We ran DFT (PBEsol) on Ga substituting for Si (site 5 of 6) in SnSi6C2Ge5 [R3m] (1 in 18) and found that its near-Fermi-level density of states (DOS, window half-width ≈ 0.4 eV) is 0.114 states/eV per atom.
When the (110) surface plane of ordered W0.1Mo0.9 [No. 123] (8.9 Å film) is calculated with DFT (r2SCAN), the surface energy γ is 3.09 J/m^2.